Compound  Symmetry  System  Method  Remark  Result
Sr3BeN2O  #123  V_Be^0, relative to the pure elements, supercell of 28 atoms  r²SCAN  -  defect formation energy 5.0 eV
Cd7ZnSe5Te3  #6  Te_i^0, calculated in a cell of 32 atoms  SCAN+rVV10  -  computed max. energy gap near EF 0.374 eV; computed gap between the highest occupied and lowest unoccupied levels 0.374 eV
NbW5Ga2  #115  -  SevenNet-l3i5 (machine-learned potential)  -  GH 69.88 GPa; E_Hill 191.0 GPa; highest phonon frequency at q = 0 for the cell used in the calculation 264.2 1/cm; energy relative to the composition-weighted average of W3Ga and Nb3Ga in their Pm-3n forms -53.88 meV per atom; Poisson's ratio (Voigt–Reuss–Hill average) 0.367; polycrystalline longitudinal sound velocity 4.726 km/s
V5InC2  #71  -  HSE  -  formation energy per atom -0.4 eV atom⁻¹
FeCo3B4  #6  Cu_Co (site 3 of 3), 8.33% Cu substitution  r2SCAN+rVV10  -  average DOS within approximately ±0.4 eV of the Fermi level 0.369 states/eV per atom; spin polarisation in the vicinity of the Fermi level -15.38 %; M_tot per cell 3.625 μ_B; maximum spin magnetic moment on a single atom 1.667 μ_B
Be3Mn4Si3O12Se  #218  -  r²SCAN  not the ground state  B0 124 GPa
CaLaAgTe3  #11  (010) face, 6.5 Å thin film  HSE  -  E_vac − E_CBM 3.6 eV
Zr2TaGe6  #21  -  HSE  doubtful: it includes the strain energy of another functional's geometry  formation energy per atom -0.5 eV atom⁻¹
TaNb3C4  #221  -  GGA-PBEsol  -  unit-cell edge length a 4.447 Å
CaCo3Ga2  #191  -  GGA-PBEsol  -  unit-cell edge length a 5.130 Å; c-axis lattice parameter 3.798 Å
Ga8S8TeSe3  #25  -  r2SCAN+D3(BJ)  doubtful: it includes the strain energy of another functional's geometry  energy relative to the composition-weighted average of Ga2S2Te and Ga2S2Se in their I41md forms 1.902 meV per atom
Ag2ZnGeSe4  #82  Cl_Se, 1 in every 16 substituted  GGA-PBEsol  -  M_tot per cell 0.926 μ_B; maximum spin magnetic moment on a single atom 0.168 μ_B
zinc oxide  #87  (110) face, 5.8 Å thin film  SevenNet-0 (machine-learned potential)  -  surface energy γ 0.4 J m⁻²
Zr2Ni2GaSb  #122  -  GGA-PBEsol  -  frequency of the lowest Γ-point optical mode (negative values denote imaginary frequencies) 107.0 1/cm
Na3LiTi4Ir4Sn4  P-43m  -  HSE  -  photon energy at which the absorption coefficient reaches 10 μm⁻¹ 2.213 eV; reflectivity at 589 nm 45.48 %; n(589 nm) 5.139; extinction coefficient at 589 nm 0.126; n(193 nm) 1.584; extinction coefficient at 193 nm 2.368
half-Heusler GdNiBi  -  O_i^0, calculated in a cell of 24 atoms  GGA-PBEsol  -  computed gap between the highest occupied and lowest unoccupied levels 0.127 eV
CaIrP  #109  -  SevenNet-l3i5 (machine-learned potential)  -  formation energy per atom -0.9 eV atom⁻¹
CuNiIrS4  #74  Mn_Ni, 1 in every 4 substituted  GGA-PBEsol  -  average DOS within approximately ±0.4 eV of the Fermi level 0.468 states/eV per atom; spin polarisation in the vicinity of the Fermi level -0.95 %; M_tot per cell 2.676 μ_B; maximum spin magnetic moment on a single atom 2.585 μ_B
WCr  -  (001) surface slab, around 12 Å in thickness  PBEsol+DMFT  -  largest long-lived d-shell local moment in the paramagnetic state 0.229 μ_B; max. instantaneous d moment 1.926 μ_B; quasiparticle mass renormalisation 1.129
Ca3Sn5GeP6  #8  -  HSE  -  average DOS within approximately ±0.4 eV of the Fermi level 0.086 states/eV per atom
Ti4MoN4  #87  -  PET-MAD-S 1.6 (machine-learned potential)  -  B0 249 GPa
IrRhZnSn  #216  (110) face, 6.6 Å thin film  TM  -  work function φ 4.8 eV
Sc3Ir2Ga3  #157  La_Sc, 1 in every 9 substituted  GGA-PBEsol  doubtful: it relaxed to a cell whose proportions differ from the given one's by over 8%  average DOS within approximately ±0.4 eV of the Fermi level 0.613 states/eV per atom
CoCuSn4  -  (11-20) surface slab, slab thickness ca. 9 Å, Miller indices {110} in the underlying cubic lattice, Al substitution at the outermost Sn positions  HSE  doubtful  average DOS within approximately ±0.2 eV of the Fermi level 0.402 states/eV per atom
titanium monosulfide  #187  W_Ti, 1 in every 18 substituted  SOGGA  -  average DOS within approximately ±0.4 eV of the Fermi level 0.384 states/eV per atom
Sr4IrAu  P4/mmm  -  PET-OMat-S (machine-learned potential)  -  elastic stiffness c44 8.03 GPa; Poisson's ratio (Voigt–Reuss–Hill average) 0.305; polycrystalline longitudinal sound velocity 2.893 km/s; polycrystalline transverse sound velocity 1.531 km/s; θD^el 156.2 K
La4BiTe7  #115  V_Te^0 (site 1 of 5), relative to the pure elements, supercell of 24 atoms  N12  doubtful: it includes the strain energy of another functional's geometry  defect formation energy 2.4 eV
MgYHgTl  #216  (110) face, 10.2 Å thin film  GGA-PBEsol  -  computed band gap Eg 0.0 eV
Ge9Si5  #44  B_Ge (site 1 of 9), 1 in every 18 substituted  HSE  doubtful: it includes the strain energy of another functional's geometry  substitution energy 1.2 eV
YScZnIn  F-43m  neutral Y-on-Zn antisite, 32-atom cell, from the pure elements  SG4  doubtful: it includes the strain energy of another functional's geometry  defect formation energy 1.0 eV
Pt2PdCu3  P4/mmm  -  MACE-MPA-0 (machine-learned potential)  without LO-TO splitting  ω_max(Γ) 207 1/cm
MgSc2B6  #191  -  r²SCAN  -  unit-cell edge length a 5.405 Å; c-axis lattice parameter 3.518 Å; ρ 3.341 g/cc; mean nearest-neighbour distance 2.029 Å; mean nearest-neighbour (NN) distance of scandium for a coordination number of 12 2.515 Å